Calculated properties

1. orthorhombic Al₂GaN₃ [Imm2, no. 44]: LDA+SOC (remark: doubtful) directionally averaged hole effective mass (harmonic mean) 0.588 m0
2. Si3Ge5 [R3m]: GW (G0W0@r2SCAN) calculated direct band gap 1.308 eV
3. orthorhombic Pb₂Zn₂SSe₂Te [Amm2, no. 38]: LDA (remark: doubtful: it includes the strain energy of another functional's geometry) E_f -0.3 eV atom⁻¹
4. trigonal Pt₂Hf₃S₇Se₃ [P3m1, no. 156]: PET-MAD-S 1.6+D3(BJ) (machine-learned potential) average volume per atom 21 A^3/atom
5. monoclinic Cd₂MgCl₆ [C2/m, no. 12]: HSE06 calculated direct band gap 5.332 eV, directionally averaged hole effective mass (harmonic mean) 1.559 m0
6. tetragonal Au₂RuO₅ [I4mm, no. 107]: RPA@r2SCAN E_f -0.2 eV atom⁻¹
7. TiCrB4 [P6/mmm]: HSE06 average volume per atom 8 A^3/atom
8. tetragonal Ga₄Fe₂Sc [I4/mmm, no. 139]: PBEsol calculated electronic band gap 0.0 eV
9. ZrSiC2 [P3m1], +1.5% biaxial strain in the (0001) plane, other dimensions held: revTPSS directionally averaged hole effective mass (harmonic mean) 0.349 m0
10. monoclinic PbTl₂Se₃ [C2/m, no. 12]: PBEsol average volume per atom 27 A^3/atom
11. tetragonal VAlO₄ [I4₁/amd, no. 141]: PET-MAD-S 1.6+D3(BJ) (machine-learned potential) average volume per atom 11 A^3/atom
12. 1T-TiTe₂ [P3̄m1, no. 164]: HSE06+D3(BJ) electronic DOS in a window of about ±0.2 eV centered on the Fermi energy 0.272 states/eV per atom, ⟨vF⟩ 4.681 10⁵ m/s
13. Y8AsP3Sb4 [I4/mmm]: r2SCAN E_f -1.5 eV atom⁻¹
14. rhombohedral VFeCo₄S₈ [R3m, no. 160]: r2SCAN electronic DOS in a window of about ±0.4 eV centered on the Fermi energy 0.691 states/eV per atom
15. CsCl3 [R-3m]: HSE06+BSE ground-state direct-exciton binding energy 3.924 eV, excitation energy of the lowest-lying bright excitonic state 3.182 eV
16. ThRhAs [F-43m]: r2SCAN cell parameter a 6.496 Å, ρ_calc 9.931 g/cm³, mean NN distance 2.813 Å
17. orthorhombic Sn₂CuNiPd₄ [Pmmm, no. 47], strained +1.5% in shear between [010] and [001]: MACE-MPA-0 (machine-learned potential) (remark: without LO-TO splitting) highest-frequency Γ mode without LO–TO splitting 193 cm-1
18. NiAs-type MgTe [P63/mmc], +4.5% biaxial strain in the (0001) plane, other dimensions held: PBEsol directionally averaged hole effective mass (harmonic mean) 0.231 m0, elastic strain energy 35.06 meV per atom, half-trace of the in-plane stress tensor (compression negative) 4.414 GPa
19. monoclinic Ir₇CoPd₄ [C2, no. 5]: MACE-MPA-0 (machine-learned potential) lowest zone-center optical phonon frequency (negative if imaginary) 90.16 cm-1
20. tetragonal AlCuZr₄ [P4/mmm, no. 123]: PET-OMat-S (machine-learned potential) c44 64.63 GPa, Voigt-Reuss-Hill Poisson ratio ν_VRH 0.331, longitudinal wave velocity of the polycrystalline aggregate 4.804 km/s, transverse sound velocity vt of the polycrystalline aggregate 2.414 km/s, ΘD (elastic) 295.9 K
21. cubic CoTa [Pm3̄m, no. 221]: PBEsol (remark: not the ground state) calculated electronic band gap 0.0 eV
22. CrMo2O8 [P-3m1]: r2SCAN+rVV10+SOC electronic DOS in a window of about ±0.4 eV centered on the Fermi energy 0.298 states/eV per atom, highest spin moment of any atom 2.020 Bohr magnetons, maximum absolute m_orb over all atomic sites 0.052 Bohr magnetons
23. Zr4Cu4Si3Ge [Pm]: TM (remark: doubtful: it includes the strain energy of another functional's geometry) E_f -0.8 eV atom⁻¹
24. trigonal ordered In₀.₅Ga₀.₅As [P3m1, no. 156]: HSE06 calculated direct band gap 0.529 eV; vs lab value: In0.5Ga0.5As (alloy, F-43m): band gap = 0.75 eV